Simulation summary

Task: estimate the HSEsol result for the (001) facet of monoclinic InTaO4 (C2/m, #12) (19.9 Å film).
Answer: calculated minimum vertical band gap 4.450 eV

Task: estimate the DFT-HSE06 result for In2AlAs3 (Cmc21).
Answer: calculated minimum vertical band gap 1.096 eV